DFT results

According to HSE06 hybrid DFT, Pb substituting for In in NbIn (space group I4/mmm) (1 in 12) (remark: doubtful: the cells may differ in a second way, such as a distortion that only some of them made, so their differences needn't come from the stated change) has a density of states within about 0.4 eV of the Fermi energy of 0.422 states/eV per atom.

According to MACE-MPA-0 (machine-learned potential), PbSnLiCl5 (space group P1, No. 1) has a V/N of 31 Å³ per atom.

According to SOGGA, Al4Rh3Pt (space group Im-3m, No. 229) has a V/N of 13 Å³ per atom.

At the BEEF-vdW level, Mo2C (space group P-31m, No. 162) shows a density of states within about 0.4 eV of the Fermi energy of 0.665 states/eV per atom.

At the N12 level, S replacing O in CuSr2O2Cl (space group R-3m, No. 166) (1 in 8) (remark: doubtful: it includes the strain energy of another functional's geometry) shows a substitution energy E_sub of 2.4 eV.

According to r2SCAN meta-GGA, the (100) surface plane of Ga2Mg5Ca (space group Immm, No. 71) (10.1 Å film) has a mean distance to the closest neighbouring atom of 2.786 Å, a geometric slab thickness excluding atomic radii of 8.294 Å and a minimum atomic pair distance r_min of 2.707 Å.

According to HSE06 hybrid DFT, GaCoTaLi (space group F-43m, No. 216) has a calculated largest gap near E_F of 1.580 eV and a calculated energy of the lowest unoccupied state relative to the highest occupied state of 1.580 eV.

According to DFT (PBEsol), AlAuScLi (space group F-43m, No. 216) has a second-order elastic constant C44 of 90.34 GPa, a ν_VRH of 0.240, a polycrystalline longitudinal elastic wave velocity v_l of 5.081 km/s, a polycrystalline transverse sound velocity of 2.972 km/s and a Debye temperature from elastic constants of 388.4 K.

According to HSE06+D3(BJ), a neutral Zr-on-Sn antisite (site 1 of 2) in Zr2TiSn2Se10 (space group P3m1) (45-atom cell) has a calculated largest gap near E_F of 0.496 eV and a calculated energy of the lowest unoccupied state relative to the highest occupied state of 0.496 eV.

At the SCAN+rVV10 level, As substituting for Al (next to 6 Al and 8 Ru) in Ru2Al3 (space group I4/mmm) (16.7% As) (remark: doubtful: the average over energy may be far from the value at the Fermi level itself, and can even change the other way) shows a density of states within about 0.4 eV of the Fermi energy of 0.248 states/eV per atom.

At the r2SCAN meta-GGA level, a neutral Sr vacancy in Pt7CaSr2Si2 (space group C2/m, No. 12) (36-atom cell) shows a density of states within about 0.4 eV of the Fermi energy of 0.322 states/eV per atom.

According to r2SCAN meta-GGA, Pb replacing Al in 2H-AlCuO2 (12.5% Pb) has an a-axis length of 2.949 Å, a lattice constant c of 11.37 Å, an average bond length at the dopant site (6 nearest neighbors) of 2.197 Å and a change in average atomic volume of 8.154 %.